With TM, we obtain for rhombohedral CsScSTe (space group No. 160) a ΔE_f of -1.54 eV/atom. Calculations on rhombohedral BiTlF₆ (space group No. 148) (+2.4% (10-10) biaxial strain) with TASK yield a calculated energy gap of 3.25 eV.